Computed values

## Ti12AgZn3 (space group P4/mmm), neutral Ti vacancy (site 4 of 5), 32-atom cell
HSE06 results
mean density of states in a window of roughly ±0.4 eV centred on E$_F$: 0.924 states/eV per atom